Calculated properties

FeMoN2 in #194, (10-10)-oriented surface
functional: r2SCAN meta-GGA
surface energy γ: 2.42 J/m²

Ta2MoO6 in #162
functional: r2SCAN+U
enthalpy of formation: -2.73 eV per atom